Simulation summary

Calculations on a C atom (in CH3; bonded to 3 H, and to 2 Hf of the surface) of reacted AlMe2(OiPr) (split into C4H10AlO (on Hf and O) and CH3 (on Hf)) on bare monoclinic HfO2(001) (coverage 0.95 per nm²) with PBEsol ΔSCF on r²SCAN+rVV10 geometries (remark: its lab check passed, but had no case like this; the surface is metastable, as it has a lower form; other products may be lower) yield a C 1s core ionization energy (relative to the vacuum level of the surface with no adsorbate, calibrated using one experimental peak) of 288.82 eV.

Calculations on a C atom (in CH3AlCl; bonded to 3 H and Al) of reacted AlMe2Cl (split into CH3AlCl (on O) and C2H6 (with CH3 from the slab, with no bond to the surface)) on OCH3-functionalized α-cristobalite SiO2(101) (4.9 groups/nm²) (adsorbate coverage of 0.61 per nm²) with HSE06 ΔSCF on r²SCAN+rVV10 geometries (remark: its lab check passed, but had no case like this; other products may be lower) yield a C 1s core ionization energy (relative to the vacuum level of the surface with no adsorbate, calibrated using one experimental peak) of 288.02 eV.